## amorphous InGaZnO4 (cooled at 270 K/ps), O atom (neighbours Ga at 1.83 Å (which has 4 O), Ga at 1.86 Å (3 O), Zn at 1.97 Å (4 O); 3.02 Å from the defect) at an O vacancy (charge 0; the missing O was bonded to 1 In, 1 Ga and 1 Zn; nearest metals Zn at 1.3 Å, Ga at 2.0 Å, In at 2.4 Å, Ga at 3.2 Å and Ga at 3.5 Å)
LAK ΔSCF on r2SCAN geometries results
remark: not checked against measurements; a learned potential made the glass
O 1s BE shift vs. mean O BE of the defect-free film: 0.45 eV

## NbSi2 (P6222, hexagonal), randomly distributed O interstitials, c = 3.2/100 per lattice site
GGA-PBEsol results
typical d_NN(O–O): 4.39 Å
typical nearest-neighbor distance from O to Nb: 2.31 Å
typical nearest-neighbor distance from O to Si: 1.69 Å
typical d_NN(Nb–Nb): 3.24 Å
typical nearest-neighbor distance from Nb to Si: 2.61 Å
typical d_NN(Si–Si): 2.56 Å

## the aqueous oxidation of the Si-Ge bond of SiH2(GeH3)-GeH3 (a cluster model of SiGe) by H2SO5, 3 further explicit waters, etchant at 1 mol/L, its parts already together, one-step oxidation
PBE0-D3(BJ)/SMD//B3LYP-D4 results
remark: this method missed its lab check; ωB97M-V's barriers for Ge and SiGe are far above those from measured etch rates
Gibbs energy of activation at 25 °C taken as the largest increase from the reactants or any preceding minimum: 114.3 kJ/mol
log10 of the Eyring rate constant per bond (s⁻¹) at 25 °C and 1 M preassociated etchant: -7.2

## amorphous gallium zinc oxide with an atomic Ga:Zn ratio of 1:5, O atom (neighbours Zn at 1.89 Å (which has 3 O), Zn at 1.98 Å (4 O), Zn at 2.06 Å (4 O), Zn at 2.17 Å (3 O); 3.3 Å from the defect) at an O vacancy holding one H (charge -1; as H on metal; the missing O was bonded to 4 Zn; nearest metals Zn at 1.7 Å, Zn at 2.1 Å, Zn at 2.2 Å, Zn at 2.7 Å and Ga at 3.1 Å)
HSE06 ΔSCF on r2SCAN geometries results
remark: not checked against measurements; a learned potential made the glass; it may ionize in a larger cell; metals trap two of the electrons, and in HSE06 such forms are almost never as stable as charge +1; without the cell's charged background, about 0.2 eV higher per unit of positive charge
O 1s BE shift vs. mean O BE of the defect-free film: -0.65 eV

## tetragonal P42/nmc ZrO2 with Nd substituting 6.25% of the cation sites and charge-compensating vacancies on 1.56% of the O sites, relaxed lattice parameters and positions (zero stress), one Zr30Nd2O63 SQS, no configurational averaging
r²SCAN results
remark: not checked against measurements
shortest axis of the pseudocubic unit cell: 5.124 Å
intermediate edge length of the pseudocubic cell: 5.133 Å
long-axis lattice parameter of the pseudocubic cell: 5.227 Å

## surface reaction CH3CH(CH2)OH_ads → CH3C(CH2)OH_ads + H_ads on single-crystal Ru(0001)
harmonic transition-state theory on RPBE//rev-vdW-DF2 results
log10 k_fwd (s⁻¹) at 200 °C: 7.9
log10 k_fwd (s⁻¹) at 300 °C: 8.7
log10 k_fwd (s⁻¹) at 400 °C: 9.3
log₁₀(k_−1/s⁻¹), reverse step, per site with θ = 1 for each reacting adsorbate, T = 300 °C: 6.1

## otherwise clean Si(001)-2×1 with one As atom occupying the closest equivalent top site that is not bonded to the site, reaction H* + H* → H2(g) (recombinative desorption) at the two atoms of one dimer (Si-H and Si-H), periodic surface cell, 2.36 nm²
HSE06-D3(BJ)//r2SCAN+rVV10 results
remark: r2SCAN+rVV10 missed its lab check on barriers
forward reaction barrier, E_a,fwd: 2.54 eV
reverse activation energy from the adsorbed products: 0.52 eV

## beta-Si3N4 (P63/m, hexagonal), nitrogen on the silicon site, q = -3, point group C1
RPBE at r2SCAN's lattice results
remark: further local modes may be missing
smallest bond length r(N–N) in the defect center: 1.478 Å

## clean W(110), reaction Hf(MeCp)2Me(OMe) → C14H19HfO* + H* (by C-H scission; Hf(MeCp)2Me(OMe) = methoxo(methyl)bis(methylcyclopentadienyl)hafnium) at a full inhibitor layer of trimethoxy(propyl)silane (bound by Si(nPr)(OMe)3 → SiC5H13O2* + CH2O* + ½ H2; 2.0 per nm²), surface cell area 1.48 nm², p = 10 Pa
transition-state theory on optB88-vdW//r2SCAN+rVV10 results
remark: not checked against measurements; a product has no bond to the surface, and might desorb; the reference layer relaxed to a lower form; with estimated vibrations
log10 k_r (reverse reaction, k_r in s⁻¹) at 250 °C: 4.5

## otherwise clean GaN(10-10), reaction Zn(C2H5)2(g) + NH2* → NH(ZnC2H5)* + C2H6(g) (exchange with a surface group; the two bonds swap partners) at a surface Ga atom, a neighbouring N bears H, 1.32 nm² cell
rev-vdW-DF2//r2SCAN+rVV10 results
remark: not checked against measurements; a barrierless path may exist; a higher saddle may lie on the way; the saddle covers only a later part of the step
E_a from the start of the path: 1.37 eV
transition state energy with respect to the isolated reactants: -1.27 eV
reverse activation energy from the adsorbed products: 0.44 eV

## free-standing slab model of the anatase (I41/amd) TiO2 (101) surface containing 6 cation layers, bare surfaces
r2SCAN+rVV10 results
remark: not checked against measurements
effective coordination number (ECN) in cation layer 1 from the surface, top and bottom averaged: 5.1
effective coordination number (ECN) in cation layer 2 from the surface, top and bottom averaged: 5.9
effective coordination number (ECN) in cation layer 3 from the surface, top and bottom averaged: 6.0

## (111)-oriented diamond with hydrogen termination (one H per topmost C), band of the C-H stretch of CH bonded to three C (mixed with the motion of the slab's own bonds; 16 modes per cell), supercell cross-section 0.9 nm²
rev-vdW-DF2 results
mean length of the bonds involved in the stretch: 1.115 Å